DFT results

La2Rh3Ge in R-3m, neutral La antisite on the Rh site (La_Rh), 24-atom simulation cell / DFT (r2SCAN) / mean density of states in a window of roughly ±0.4 eV centred on E_F: 0.547 states/eV per atom
ScZrTi2P2 in I4mm, neutral Ti vacancy, 30-atom cell / hybrid DFT (HSE06) / mean density of states in a window of roughly ±0.4 eV centred on E_F: 0.501 states/eV per atom
FeCoPtNi5 in P4/mmm / DFT-PBEsol / mean density of states in a window of roughly ±0.4 eV centred on E_F: 1.150 states/eV per atom / electron spin polarization in an energy window around E_F: -53.84 % / max. atomic spin moment m_s: 2.844 μB
Pt5SSe4Te5 in P3m1, Br-on-Se substitution (Br_Se) (site 4 of 4), 1 out of 12 / optB88-vdW / mean density of states in a window of roughly ±0.4 eV centred on E_F: 0.394 states/eV per atom